LDA predicts that C10H2F2O2S2 [C2/c] has a hole mass (harmonic mean over directions) of 4.867 m_e. AM05 predicts that SrMg2P2O8 [P-3] (remark: doubtful) has a hole mass (harmonic mean over directions) of 4.044 m_e. r2SCAN predicts that epsilon-bismuth sesquioxide has a hole mass (harmonic mean over directions) of 0.859 m_e. mTASK gives Cs3H2F [P-3m1] (remark: doubtful) a hole mass (harmonic mean over directions) of 2.551 m_e. PBEsol predicts that CaB2Se4 [Cccm] (remark: doubtful) has a hole mass (harmonic mean over directions) of 0.498 m_e. rVV10 gives C2Br3N [P21/c] (pressure: 1.5 GPa) a hole mass (harmonic mean over directions) of 2.094 m_e. r2SCAN predicts that Ba2MnP2O8 [C2/m] (+1.6% (001) biaxial strain, out-of-plane dimension fixed) (remark: doubtful) has a hole mass (harmonic mean over directions) of 1.949 m_e. r2SCAN+D3(BJ)-ATM predicts that CdSbTe2Cl [C2/m] has a hole mass (harmonic mean over directions) of 0.618 m_e. r2SCAN gives C6H3I3 [P212121] (pressure: 3 GPa) a hole mass (harmonic mean over directions) of 1.174 m_e. vdW-DF-C09 gives Rb3NbO4 [I-42m] ((100) plane strained biaxially by +1.5%) a hole mass (harmonic mean over directions) of 3.528 m_e, an energy relative to the unstrained cell of 1.127 meV/atom and a mean in-plane stress, positive in tension of 0.480 GPa. r2SCAN+D3(BJ) gives GaAl4N2As3 [I-4m2] (remark: doubtful) a hole mass (harmonic mean over directions) of 0.436 m_e. LDA+U gives Cu2GaScO4 [P-3m1] a hole mass (harmonic mean over directions) of 2.421 m_e. rev-vdW-DF2 gives Pb2ZnO2Cl2 [C2/m] a hole mass (harmonic mean over directions) of 1.063 m_e. r2SCAN gives KMg4PAs2 [P4/mmm] a hole mass (harmonic mean over directions) of 0.649 m_e, a shear modulus (Hill average) of 12.65 GPa, a Young's modulus (Hill average) of 33.36 GPa, an elastic constant C11 of 93.36 GPa and an elastic constant C12 of 13.43 GPa. SCAN+rVV10 predicts that B6As5Sb [Cm] (-1% biaxial strain in the (001) plane) has a hole mass (harmonic mean over directions) of 0.233 m_e. PBEsol predicts that Pb2GaNbO6 [Fm-3m] has a hole mass (harmonic mean over directions) of 0.450 m_e.